| crystal | space group | functional | result |
|---|---|---|---|
| C12H6F2N2O2 | P-1 | r2SCAN+rVV10 | electron effective mass at 17° from [11−1] 1.8 m₀; electron effective mass at 23° from [111] 3.5 m₀; electron effective mass at 23° from [1−10] 9.4 m₀ |
| NiRuTa | Cm | r2SCAN | ΔE_f -0.30 eV atom⁻¹ |
| NaAmO2 | I41/amd | r2SCAN | calculated E_g^SOC 0.00 eV |
| BaMgHgCl6 | P312 | r2SCAN+rVV10 | ΔE_f -1.98 eV atom⁻¹ |
| Br5ClTl2V | I4mm | r2SCAN+U+rVV10 | Bader volume averaged over Tl sites 30.2 Å³; Bader volume averaged over V sites 9.0 Å³; Bader volume averaged over Br sites 31.9 Å³; Bader volume averaged over Cl sites 27.8 Å³ |
| CrNb2V3 | R-3m | r2SCAN | Nb 4d partial density of states at the Fermi level per eV per Nb atom 0.33; V 3d partial density of states at the Fermi level per eV per V atom 0.71; Cr 3d partial density of states at the Fermi level per eV per Cr atom 0.28 |
| CuLa2PtSn4 | Amm2 | r2SCAN | bare plasma frequency ω_pl 2.98 eV; Fermi velocity v_F (rms) 5.37 ×10⁵ m/s; λ × ρ_0 33.0 ×10⁻¹⁶ Ω m²; lowest plasma frequency ω_p 2.37 eV; maximum plasma energy ħω_p 3.46 eV; resistivity scaling figure of merit ρλ for the best axis 26.1 ×10⁻¹⁶ Ω m² |
| NSnSr2Zn | P21/m | r2SCAN+rVV10 | resistivity–mean free path product along the worst axis 138 ×10⁻¹⁶ Ω m² |
| Na4Pa3ScTe8 | R-3m | r2SCAN+rVV10 | total magnetic moment per atom 0.00 Bohr magnetons per atom |
| Zr3PTe3 | P21/m | r2SCAN+rVV10 | bare plasma frequency ω_pl 2.52 eV; Fermi velocity v_F (rms) 3.86 ×10⁵ m/s; λ × ρ_0 31.7 ×10⁻¹⁶ Ω m²; lowest plasma frequency ω_p 1.22 eV; maximum plasma energy ħω_p 3.54 eV; resistivity scaling figure of merit ρλ for the best axis 18.0 ×10⁻¹⁶ Ω m² |
| BiPt2Zr2 | P4/mbm | r2SCAN | CIE 1976 lightness 81; CIELAB a* -1; b* 4; C*_ab 4 |
| Ca6Pb2N | Fm-3m | r2SCAN | CIE 1976 lightness 75; CIELAB a* -3; b* 5; C*_ab 6 |
| Au8Sc2Zn | Immm | r2SCAN | Bader volume averaged over Sc sites 10.2 Å³; Bader volume averaged over Au sites 20.8 Å³; Bader volume averaged over Zn sites 11.1 Å³ |
| AlBaGaO4 | C2 | r2SCAN shifted to the HSE06 gap | direct-transition absorption onset at α = 1 × 10⁴ cm⁻¹ 5.50 eV; calculated excess of the optical onset over the energy gap 0.14 eV; direct-transition absorption onset at α = 10 × 10⁴ cm⁻¹ 6.20 eV; α_dir(589 nm) 0.00 per μm; limiting efficiency of a 0.5-micrometre-thick solar cell based on the direct absorption spectrum 0.0 % |
| Mo2O8PrTl | P4/nnc | r2SCAN | oxygen electric field gradient (V_zz) -2.43 ×10²¹ V/m²; (V_xx − V_yy)/V_zz at the O site 0.92; O NQCC (absolute value) 1.51 MHz; position of the highest-frequency peak in the oxygen NQR spectrum 0.404 MHz |
| Am4Cm6O19 | Cm | r2SCAN | total magnetic moment 58 μB per formula unit; μ_0M 1.69 T; spin polarization ratio at the Fermi level 100 % |
| Ca2Ti6O11N2 | Cm | r2SCAN | E above hull 88 meV/atom; E_coh 6.51 eV atom⁻¹; mass per unit volume 3.68 g/cc |
| Zr2NiSi | Amm2 | r2SCAN | width of the energy range where the principal components of Re ε differ in sign 0.00 eV; mean imaginary dielectric constant ε₂ due to interband transitions at wavelengths of 800 to 2500 nm 35 |
| Li2S3Sn | C2/c | r2SCAN | B/G ratio 1.38; speed of longitudinal sound waves 5.09 km/s; shear sound velocity 3.09 km/s; average elastic wave velocity v_m 3.42 km/s; Debye temperature 386 K; minimum lattice thermal conductivity κ_min 0.91 W/mK |
| CsRbSe3Sn | C2/m | r2SCAN+rVV10 | density-of-states mass of conduction electrons 1.3 m₀; conduction band effective density of states N_c at room temperature 3.5e+19 cm⁻³; energy distance from the lowest conduction band to the next 0.08 eV; hole effective mass 1.6 m₀; m_h* (DOS) 5.2 m₀; effective density of states in the valence band at room temperature 2.9e+20 cm⁻³ |
| I3InRb | P-1 | r2SCAN+rVV10 | number of 4p electrons per rubidium atom in filled states 6.0; mean energy of the filled rubidium 4p states measured from the valence band edge -10.23 eV; number of 5s electrons per indium atom in filled states 1.1; mean energy of the filled indium 5s states measured from the valence band edge -5.08 eV; number of 5p electrons per indium atom in filled states 1.7; number of 5p electrons per iodine atom in filled states 5.4 |
| GaSn2Zn | R3m | r2SCAN | resistivity–mean free path product along the worst axis 15.1 ×10⁻¹⁶ Ω m² |
| Ag2Al2S3Te | C2 | r2SCAN | average QTAIM charge of Ag 0.39 e; average QTAIM charge of Al 2.28 e; average QTAIM charge of Te -1.12 e; average QTAIM charge of S -1.40 e |
| C16H9ClF3N3O2 | Pc | r2SCAN+rVV10 | d_NN(C–C) 1.38 Å; nearest-neighbour bond length d(C–Cl) 1.73 Å |